Calculated properties

Task: estimate the HSEsol result for monoclinic Zn25Cd2 [C2/m] (close pair) (remark: doubtful: it includes the strain energy of another functional's geometry).
Answer: interaction energy of the pair (negative for attraction) 0.032 eV

Task: estimate the GGA-PBEsol result for orthorhombic Au16Al7Ge [Fmmm] (close pair) (remark: doubtful: the cells may differ in a second way, such as a distortion that only some of them made, so their differences needn't come from the stated change).
Answer: interaction energy of the pair (negative for attraction) -0.095 eV

Task: estimate the HSE result for monoclinic ZrSn3S5BrTe2 [Cm] (far pair) (remark: doubtful: it includes the strain energy of another functional's geometry).
Answer: interaction energy of the pair (negative for attraction) -0.091 eV

Task: estimate the r²SCAN result for triclinic Y25Sb5Se18Cl2 [P1] (middle pair) (remark: doubtful: the reference from which the result counts may be unsound).
Answer: interaction energy of the pair (negative for attraction) -0.073 eV

Task: estimate the HSE result for triclinic Fe11Ni2Co2Pt [P1] (close pair) (remark: doubtful: it includes the strain energy of another functional's geometry).
Answer: interaction energy of the pair (negative for attraction) 1.063 eV

Q: What does r²SCAN give for orthorhombic Ir8Al7Co [Cmmm] (middle pair) (remark: doubtful)?
A: The interaction energy of the pair (negative for attraction) is 0.255 eV.

Q: What does OFR2 give for monoclinic Pd8PtTe6 [Pm] (middle pair) (remark: doubtful: it includes the strain energy of another functional's geometry)?
A: The interaction energy of the pair (negative for attraction) is -0.006 eV.

Q: What does HSE give for triclinic Rh6Bi3Te8Se [P1] (close pair) (remark: doubtful: it includes the strain energy of another functional's geometry)?
A: The interaction energy of the pair (negative for attraction) is 0.044 eV.

Q: What does Stillinger-Weber (force field) give for Zn10S2TeSe7 [C2] (middle pair) (remark: doubtful: the cell, or its vacuum, may be too small for this result)?
A: The interaction energy of the pair (negative for attraction) is -0.028 eV.

Q: What does PET-OMAD-S (machine-learned potential) give for triclinic Ge7SbSSe6Te [P1] (close pair) (remark: doubtful: it includes the strain energy of another functional's geometry)?
A: The interaction energy of the pair (negative for attraction) is 0.474 eV.

Task: estimate the vdW-DF-cx result for triclinic Ni2B2ClF9 [P1] (middle pair) (remark: not the ground state; doubtful: it includes the strain energy of another functional's geometry).
Answer: interaction energy of the pair (negative for attraction) -0.204 eV

Q: What does HSE12 give for triclinic La3Zn8GaIn3 [P1] (close pair) (remark: doubtful: it includes the strain energy of another functional's geometry)?
A: The interaction energy of the pair (negative for attraction) is 0.048 eV.

Q: What does r²SCAN give for CoSi31 [P1] (far pair) (remark: doubtful: a label or description may not fit the structure that was computed)?
A: The interaction energy of the pair (negative for attraction) is 0.236 eV.

Q: What does WC give for monoclinic AlIn8As9 [Cm] (middle pair) (remark: doubtful: it includes the strain energy of another functional's geometry)?
A: The interaction energy of the pair (negative for attraction) is -0.051 eV.

Q: What does SevenNet-0 (machine-learned potential) give for Hf9Zr13Ta2N24 [P31m] (close pair)?
A: The interaction energy of the pair (negative for attraction) is 0.162 eV.

Q: What does r²SCAN+rVV10 give for La3MnRu5Sb6 [P2] (far pair) (remark: doubtful: it includes the strain energy of another functional's geometry)?
A: The interaction energy of the pair (negative for attraction) is 0.073 eV.

Task: estimate the r²SCAN+SOC result for La6Au3Cd2Cu10Sn9 [P2] (far pair) (remark: doubtful: it includes the strain energy of another functional's geometry).
Answer: interaction energy of the pair (negative for attraction) 0.074 eV

Q: What does GFN1-xTB (tight binding) give for triclinic SnBGe10 [P1] (far pair)?
A: The interaction energy of the pair (negative for attraction) is -0.068 eV.

Q: What does GGA-PBEsol give for triclinic ScAg5O9 [P1] (close pair)?
A: The interaction energy of the pair (negative for attraction) is -0.212 eV.

Task: estimate the r²SCAN+D3(BJ) result for trigonal Ga11GeSe6S6 [P3] (far pair) (remark: doubtful: the reference from which the result counts may be unsound).
Answer: interaction energy of the pair (negative for attraction) -0.668 eV

Q: What does LDA give for tetragonal Al2Fe25 [I4/mmm] (middle pair) (remark: doubtful: it includes the strain energy of another functional's geometry)?
A: The interaction energy of the pair (negative for attraction) is -12.31 eV.

Task: estimate the r²SCAN result for monoclinic Ti11PbAu4 [Cc] (middle pair) (remark: doubtful).
Answer: interaction energy of the pair (negative for attraction) -0.012 eV

Task: estimate the r²SCAN+rVV10 result for triclinic AlCo7Si8 [P1] (middle pair) (remark: doubtful: it includes the strain energy of another functional's geometry).
Answer: interaction energy of the pair (negative for attraction) 0.167 eV

Q: What does HSE12s give for MgAl11N8As4 [P3m1] (middle pair) (remark: doubtful: it includes the strain energy of another functional's geometry)?
A: The interaction energy of the pair (negative for attraction) is 0.884 eV.

Q: What does EAM (force field) give for tetragonal Ag10FeCu5 [P4mm] (middle pair)?
A: The interaction energy of the pair (negative for attraction) is -0.019 eV.

Task: estimate the MACE-MPA-0 (machine-learned potential) result for triclinic ordered Ta0.25Nb1.75C [P-1] (far pair) (remark: doubtful: the cells may differ in a second way, such as a distortion that only some of them made, so their differences needn't come from the stated change).
Answer: interaction energy of the pair (negative for attraction) -0.009 eV

Task: estimate the HSE12s result for triclinic Sr3Ag3Zn7Ga [P-1] (middle pair) (remark: doubtful: it includes the strain energy of another functional's geometry).
Answer: interaction energy of the pair (negative for attraction) 0.012 eV

Q: What does optPBE-vdW give for monoclinic Ti4In9Hg [Pm] (close pair) (remark: doubtful: it includes the strain energy of another functional's geometry)?
A: The interaction energy of the pair (negative for attraction) is 0.016 eV.

Task: estimate the PET-OMAD-S (machine-learned potential) result for Co7Al11Ge [P1] (close pair).
Answer: interaction energy of the pair (negative for attraction) 0.339 eV

Q: What does r²SCAN+rVV10 give for In7FeSe8 [Pm] (middle pair) (remark: doubtful: it includes the strain energy of another functional's geometry)?
A: The interaction energy of the pair (negative for attraction) is 0.013 eV.

Task: estimate the GGA-PBEsol result for triclinic ordered Cu2ZnSnSe0.5S3.5 [P1] (close pair) (remark: doubtful: the reference from which the result counts may be unsound).
Answer: interaction energy of the pair (negative for attraction) -0.025 eV

Q: What does GGA-PBEsol give for Ru8PbB9 [Cc] (middle pair) (remark: doubtful: the cell, or its vacuum, may be too small for this result)?
A: The interaction energy of the pair (negative for attraction) is 0.146 eV.